Calculated properties

Q: What does r²SCAN with semicore states give for a Zn atom (bonded to 4 O at 1.99 to 2.03 Å) in Ga-Zn-O in the amorphous phase (Ga:Zn at. ratio 2:1) (quenched sample no. 2, free of defects) (remark: such values missed their lab check; a learned potential made the glass)?
A: The ⁶⁷Zn quadrupolar coupling constant C_Q is 9.0 MHz.

Q: What does r²SCAN-D4//ωB97X-D3(BJ) give for the gas-phase electron-impact dissociative ionization SnClI3 + e⁻ → Cl⁺ + SnI3 + 2e⁻ (remark: not checked against measurements)?
A: The thermochemical threshold Eth(0 K) is 16.32 eV.

Task: estimate the r²SCAN+rVV10 result for polar orthorhombic (space group No. 29) Hf0.5Zr0.5O2 with Si on 3.12% of cation sites and uncompensated V_O on 3.12% of the O sublattice (fully relaxed, single Zr16Hf15SiO62 SQS).
Answer: mass density 8.014 g/cm^3 and effective frequency of the polar lattice vibrations 309 cm^-1

Q: What does DFT-PBEsol give for randomly distributed H interstitials in Ti (space group P6_3/mmc, #194) (3.1 defects per 100 lattice sites)?
A: The r.m.s. atomic displacement √⟨u²⟩ relative to the lattice sites is 0.02 Å, the largest principal strain against the perfect crystal at equal volume (in any cell, uncertain by up to 2 points) is 0.4 % and the average number of Ti neighbors per interstitial atom is 6.

Q: What does transition-state theory on r²SCAN+rVV10 (no better than guessing on published processes) give for the initial uptake of tetrakis(dimethylamido)molybdenum after the inhibitor acetic acid (100 Pa; a layer with a one-molecule gap in each cell wherever it stays) on bare Mo(110) against amorphous Si3N4 having 4.3 NH2 and 4.3 NH sites per nm² (precursor pressure of 10 Pa) (remark: this method missed its lab check on sticking probabilities; first steps on ideal surfaces, not a film's selectivity; one patch of a glass that a learned potential made; the reference surface relaxed to a lower form; the slab has a lower form; this approach missed its lab check on selectivity; uptake on Si3N4 may be too low)?
A: The log10 of the uptake rate ratio of Mo(110) to Si3N4 at 150 °C is 19.4.

Q: What does r²SCAN-D4//ωB97X-D3(BJ) give for gaseous MgH(iPr) (name: hydrido(isopropyl)magnesium) (remark: not checked against measurements)?
A: The IP_vert is 7.85 eV, the adiabatic ionization energy is 7.26 eV, the adiabatic EA is 0.35 eV and the vertical photodetachment energy of the anion is 0.75 eV.

Task: estimate the rev-vdW-DF2 result for the reaction NH3* + Cl* → NH2* + HCl* on Mo(110) precovered with 8.9 Cl per nm² (1.12 nm² cell) (remark: this method missed its lab check on clean surfaces' barriers; the barrier may be too high, as the path starts above the reactants' lowest state; the layer rearranges into a higher form than its reference, and a lower one may exist).
Answer: reverse activation barrier from the separately adsorbed products 0.48 eV

Q: What does r²SCAN+rVV10 give for Ni_3 adsorbed on the (2×2) O(hcp)/Ru(0001) surface at 0.25 ML O coverage (lowest-lying isomer found, unreacted with the support) (remark: this method missed its lab check; rests on an intact structure that is metastable against reacting with the surface; the slab's magnetism may be an artefact)?
A: The binding energy per atom relative to isolated adatoms (positive = bound) is 0.57 eV, the binding energy of one atom to the rest of the adsorbed cluster, relative to an isolated adatom (positive if bound) is 1.16 eV, the ΔE per atom relative to bulk metal is 0.81 eV and the per-atom atomisation energy of the adsorbed cluster into gas-phase atoms, leaving the clean slab is 4.03 eV.

Task: estimate the LAK on r²SCAN geometries result for an O atom (neighbours Ga at 1.86 Å (which has 4 O), Ga at 1.94 Å (5 O), Zn at 1.96 Å (4 O); 3.16 Å from the defect) at an O vacancy (charge +1; the missing O was bonded to 3 Ga; nearest metals Ga at 1.7 Å, Ga at 1.9 Å, Ga at 2.6 Å, Ga at 3.4 Å and Zn at 3.4 Å) in amorphous indium gallium zinc oxide with an atomic ratio of In:Ga:Zn = 1:2:1 (remark: not checked against measurements; a learned potential made the glass; this form is never the stable one in HSE06).
Answer: ¹⁷O a_iso -38.4 MHz, ¹⁷O hyperfine tensor eigenvalue closest to zero -26.8 MHz, principal ¹⁷O HFCC (middle in magnitude) -26.9 MHz and oxygen-17 principal hyperfine parameter A of largest magnitude -61.5 MHz

Task: estimate the a collision-limit estimate on r²SCAN-D4//PBE0-D3(BJ) result for the gas-phase reaction [Ga(SH)3]2 → 2 Ga(SH)3 (remark: not checked against measurements).
Answer: upper bound on log10(k∞/s⁻¹) at 200 °C 8.5, upper bound on log10(k∞/s⁻¹) at 300 °C 10.3 and upper bound on log10(k∞/s⁻¹) at 400 °C 11.5

Task: estimate the r²SCAN+rVV10 result for polar o-phase (Pca21) HfO2 containing uncompensated O vacancies at a site concentration of 1.56% ((001) film at +2% biaxial strain, Hf32O63 cell, uniform polarization reversal with oxygen crossing the cation planes, through Pbcm).
Answer: volume per cation at the transition state 32.61 Å^3 and computed bandgap energy (at the transition state) 2.24 eV

Task: estimate the LAK with a full core hole on r²SCAN geometries result for an O atom (neighbours Ga at 1.87 Å (which has 4 O), Ga at 1.90 Å (4 O), In at 2.23 Å (6 O)) in reduced-density amorphous InGaZnO4 (ρ = 5.24 g cm⁻³) (pristine structure from quench run 1, 1 eV line broadening, absolute energy scale set by the measured peak of ZnO) (remark: not checked against measurements; a learned potential made the glass).
Answer: O K-edge XAS peak cross-section (1st of 3 peaks) 1.32 Mb, O K-edge XAS peak cross-section (peak 2 of 3) 0.52 Mb and maximum cross-section of the 3rd of 3 peaks in the O K-edge absorption spectrum 0.33 Mb

Q: What does r²SCAN+rVV10 give for the reaction MoCl5 → MoCl4* + Cl* at a full inhibitor layer of trimethoxy(phenyl)silane (bound by SiPh(OMe)3 → SiC9H13O3* + ½ H2; 1.3 per nm²), less one molecule per cell, on W(110) (clean surface) (1.48 nm² supercell) (remark: an unconfirmed saddle)?
A: The Mo–Cl distance between the reacting atoms in the transition state is 2.78 Å, the Mo–W distance between the reacting atoms in the transition state is 2.78 Å and the Cl–W distance between the reacting atoms in the transition state is 2.79 Å.

Task: estimate the r²SCAN ΔSCF result for a palladium dopant on an aluminum site in alpha-Al2O3 (charge -3, atom: O with 3 Al at 1.76 to 1.82 Å and 1 Pd at 2.10 Å, 2.1 Å from the defect) (remark: such values missed their lab check).
Answer: EB(O 1s) − EB(O 1s, perfect crystal) -2.15 eV, initial-state component of the oxygen 1s XPS chemical shift, referenced to the defect-free host -2.02 eV and final-state term of the O 1s CLS (referenced to the defect-free bulk) -0.13 eV

Task: estimate the dielectric-dependent r²SCAN hybrid on r²SCAN geometries result for the perfect 60° dislocation in Ge (space group Fd-3m) (Burgers vector 1/2⟨110⟩, line along ⟨110⟩, glide plane (111), core structure: glide set, with a 5/7 ring and its core atoms paired along the line, dipole array with cores 20 Å apart) (remark: the same calculation in HSE06 missed its lab check; the cell has little or no gap, so it may not be converged; an electronic state is unsure).
Answer: energy of the highest occupied state above the bulk valence band maximum, for a bulk band gap of 0.59 eV 0.11 eV and lowest unoccupied level relative to the bulk VBM (bulk band gap 0.59 eV) 0.19 eV

Q: What does DFT (r2SCAN) give for an In atom (bonded to 5 O; 2.22 Å from the defect) at an O vacancy (charge +2; the missing O was bonded to 2 In and 2 Zn; nearest metals In at 2.0 Å, In at 2.2 Å, Zn at 2.7 Å, Zn at 3.2 Å and Zn at 3.7 Å) in amorphous In-Ga-Zn oxide (In:Ga:Zn = 1:3:2) (remark: not checked against measurements; a learned potential made the glass; without the cell's charged background, about 0.2 eV higher per unit of positive charge; with the core hole its sign may differ)?
A: The initial-state indium 1s core-electron binding energy minus its mean value in the film without defects is 0.56 eV and the initial-state chemical shift of the In 1s XPS binding energy from the same atom's defect-free value is 0.20 eV.

Task: estimate the r²SCAN-D4//ωB97X-D3(BJ) result for the gas-phase dissociative electron attachment e⁻ + BH3(OMe2) → BH2(OMe2) + H⁻ (remark: not checked against measurements).
Answer: thermochemical threshold Eth(0 K) 3.46 eV

Q: What does DFT (r2SCAN) give for the O atom (of those within 4 Å) whose 1s level changes most at interstitial H (charge -1) in amorphous Ga-Zn oxide (Ga:Zn = 1:5) (remark: such values missed their lab check; a learned potential made the glass; some sites include a lasting rearrangement of the glass; most sites probably have a lower form)?
A: The ¹⁷O NMR quadrupolar coupling magnitude abs(C_Q), averaged over 8 sites is 3.19 MHz, the smallest absolute ¹⁷O quadrupole coupling constant C_Q among 8 sites is 1.54 MHz, the maximum absolute nuclear quadrupole coupling constant C_Q of oxygen-17 among 8 sites is 5.01 MHz and the ¹⁷O C_Q magnitude std. dev. (1σ, 8 sites) is 1.26 MHz.

Task: estimate the PBE0-D3(BJ) result for the gas-phase reaction Fe(Me-amd)3 + H2O → Fe(OH)(Me-amd)2 + HMe-amd (Me-amd: N,N'-dimethylacetamidinato) (remark: a ground state's spin is unsure).
Answer: imaginary frequency of the transition state (absolute value) 79 cm^-1, dTS(O-H), breaking bond 0.997 Å, dTS(Fe-N), breaking bond 3.058 Å, transition-state N-H bond length (bond being formed) 1.702 Å and transition-state Fe-O bond length (bond being formed) 2.911 Å

Q: What does PBEsol + Kubo-Greenwood give for S randomly substituted for Al in RuAl (space group Pm-3m, #221) (11.8 defects per 100 lattice sites, i.e. 24% of the Al sublattice, static lattice, directionally averaged) (remark: not checked against measurements)?
A: The electrical resistivity in the T → 0 limit is 50.1 uOhm cm and the specific residual resistivity of the defects ρ0/c is 4.2 μΩ cm per % of sites.

Q: What does DFT (r2SCAN) give for an O atom (bonded to 3 Zn; 3.17 Å from the defect) at an O vacancy (charge +2; the missing O was bonded to 1 In and 3 Zn; nearest metals Zn at 1.9 Å, Zn at 2.1 Å, In at 2.2 Å, Zn at 2.5 Å and Zn at 3.6 Å) in amorphous indium gallium zinc oxide with an atomic ratio of In:Ga:Zn = 1:1:4 (remark: not checked against measurements; a learned potential made the glass; without the cell's charged background, about 0.2 eV higher per unit of positive charge; with the core hole its sign may differ)?
A: The initial-state oxygen 1s core-electron binding energy minus its mean value in the film without defects is -0.13 eV and the initial-state chemical shift of the O 1s XPS binding energy from the same atom's defect-free value is 0.21 eV.

Task: estimate the ωB97X-D3(BJ) result for gaseous SiMe2(OiPr) (name: isopropoxodimethylsilicon).
Answer: shortest center-to-ligand Si-C distance 1.871 Å, largest Si–C separation between centre and ligand 1.882 Å, d(Si–O) 1.656 Å, C–Si–C valence angle 111 deg, smallest C–Si–O valence angle 106 deg and largest C–Si–O bond angle 111 deg

Q: What does B2GP-PLYP-D3(BJ)//ωB97X-D3(BJ) give for the gas-phase dissociation SeHPh → SePh + H (remark: not checked against measurements)?
A: The bond dissociation energy at 0 K is 3.00 eV.

Task: estimate the PBEsol on r²SCAN+rVV10 geometries result for perovskite BaTiO3 ((111) film at -2% biaxial strain, space group R3m, pseudocubic axes a ≤ b ≤ c) (remark: this method missed its lab check).
Answer: a-axis high-frequency permittivity ε∞ 6.16, ε∞ along b 6.16 and ε∞ (E ∥ c) 6.18